| Formula | Space group | System | Functional | Remark | Result |
|---|---|---|---|---|---|
| (11-20) YScSe2 surface | No. 160 | 5.7 Å slab | r²SCAN+SOC | - | density of states within about 0.2 eV of the Fermi level 0.626 states/eV per atom |
| Hf2CrIn | No. 123 | - | r²SCAN | - | density of states within about 0.2 eV of the Fermi level 0.616 states/eV per atom; mean Fermi velocity 3.373 10⁵ m/s |
| NiTa2S6 | C2/m | sheet, 1 layer | rVV10 | - | density of states within about 0.2 eV of the Fermi level 0.174 states/eV per atom |
| PtPdNi2 | - | (11-20)-oriented slab, ~8 Å thick, outermost Pd replaced by Zn | BEEF-vdW | - | density of states within about 0.2 eV of the Fermi level 1.306 states/eV per atom; spin polarisation near the Fermi level -66.83 %; largest spin moment on one atom 0.786 μB |
| (100) NbNi2Al5 surface | No. 139 | 5.9 Å slab | EV93 | - | density of states within about 0.2 eV of the Fermi level 0.447 states/eV per atom |
| (010) YWO4 surface | No. 15 | 5.5 Å slab | SG4 | doubtful: the cell's symmetry or starting geometry may have kept it from a lower structure | density of states within about 0.2 eV of the Fermi level 0.710 states/eV per atom |
| (001) Nb2W surface | No. 139 | 4.9 Å slab | HSE03 | doubtful | density of states within about 0.2 eV of the Fermi level 0.854 states/eV per atom |
| Y5Te | - | (110)-oriented slab, ~13 Å thick, outermost Y replaced by La | GGA-PBEsol | - | density of states within about 0.2 eV of the Fermi level 1.457 states/eV per atom |
| YNiSiN | - | (100)-oriented slab, ≈7-Å-thick layer with the outermost Ni substituted by Cu, indices in the ordered crystal's lattice basis | DFT-LDA | - | density of states within about 0.2 eV of the Fermi level 0.502 states/eV per atom; largest spin moment on one atom 0.000 μB |
| (010) MnNi5 surface | No. 65 | 5.2 Å slab | HSE | - | density of states within about 0.2 eV of the Fermi level 0.225 states/eV per atom; spin polarisation near the Fermi level 0.15 %; largest spin moment on one atom 3.779 μB |
| (10-10) HfRhGe surface | No. 189 | 5.7 Å slab | r²SCAN+SOC | - | density of states within about 0.2 eV of the Fermi level 0.650 states/eV per atom |
| (11-20) SrLaCu2Sb2 surface | No. 164 | 6.6 Å slab | DFT-LDA | - | density of states within about 0.2 eV of the Fermi level 0.524 states/eV per atom |
| (100) NpAsS surface | No. 129 | 3.8 Å slab | GGA-PBEsol | - | density of states within about 0.2 eV of the Fermi level 2.582 states/eV per atom; spin polarisation near the Fermi level 96.41 %; largest spin moment on one atom 3.321 μB |
| Mg2Pd4AuBi | R-3m | (11-20) surface, 6.8 Å film | HSE | - | density of states within about 0.2 eV of the Fermi level 0.468 states/eV per atom |
| (101) MgZr2As2 surface | No. 127 | 12.8 Å slab | SG4 | - | density of states within about 0.2 eV of the Fermi level 0.595 states/eV per atom |
| Ti2W3 | - | (0001)-oriented slab, ~9 Å slab cut parallel to the {111} planes of the cubic parent structure | v2-sregTM | - | density of states within about 0.2 eV of the Fermi level 1.265 states/eV per atom |
| (10-10) MgHf2Ni4Al surface | No. 164 | 7.1 Å slab | DFT-LDA | - | density of states within about 0.2 eV of the Fermi level 0.625 states/eV per atom |
| (100) Ta2Au surface | No. 69 | 9.1 Å slab | rev-vdW-DF2 | - | density of states within about 0.2 eV of the Fermi level 0.987 states/eV per atom |
| (100) Co3Si surface | No. 139 | 3.5 Å slab | PBEsol+SOC | - | density of states within about 0.2 eV of the Fermi level 1.665 states/eV per atom; largest spin moment on one atom 1.722 μB; largest orbital moment on one atom, in size 0.105 μB |
| Pd4Te | P-421c | (110) surface, 11.4 Å film | r²SCAN+SOC | - | density of states within about 0.2 eV of the Fermi level 0.806 states/eV per atom |
| MoIr8 | No. 139 | - | vdW-DF | - | density of states within about 0.2 eV of the Fermi level 0.791 states/eV per atom |
| (110) RuPtNi3Al5 surface | No. 99 | 8.4 Å slab | r²SCAN | - | density of states within about 0.2 eV of the Fermi level 0.501 states/eV per atom |
| Sc5GeS5 | C2/m | (010) surface, 7.8 Å film | HISS | - | density of states within about 0.2 eV of the Fermi level 0.264 states/eV per atom |
| (11-20) Mo2CoNiSi2 surface | No. 160 | 3.9 Å slab | r²SCAN | - | density of states within about 0.2 eV of the Fermi level 0.782 states/eV per atom |
| BaNiSi | Cmce | (001) surface, 15.0 Å film | BEEF-vdW | - | density of states within about 0.2 eV of the Fermi level 0.818 states/eV per atom |
| (010) CoNiCu4 surface | No. 8 | 3.7 Å slab | r²SCAN | - | density of states within about 0.2 eV of the Fermi level 0.482 states/eV per atom; largest spin moment on one atom 2.147 μB |
| Y2PtTe | - | (11-20) film, about 12 Å thick (on the ordered crystal's own axes), with Ir for the outermost Pt | vdW-DF-C09 | doubtful: the average over energy may be far from the value at the Fermi level itself, and can even change the other way | density of states within about 0.2 eV of the Fermi level 0.438 states/eV per atom |
| (010) La6PS5 surface | No. 12 | 12.4 Å slab | HSE | doubtful | density of states within about 0.2 eV of the Fermi level 0.315 states/eV per atom |
| (10-11) 2H-Ag surface | - | 10.9 Å slab | r²SCAN+D3(BJ) | - | density of states within about 0.2 eV of the Fermi level 0.283 states/eV per atom |
| NbO2 | P-1 | - | GGA-PBEsol | - | density of states within about 0.2 eV of the Fermi level 0.262 states/eV per atom |
| (010) TiWNi2Si2 surface | No. 11 | 9.0 Å slab | GAM | - | density of states within about 0.2 eV of the Fermi level 0.741 states/eV per atom |
| CoAgCu5 | R3m | (11-20) surface, 6.5 Å film | r²SCAN | doubtful | density of states within about 0.2 eV of the Fermi level 0.396 states/eV per atom |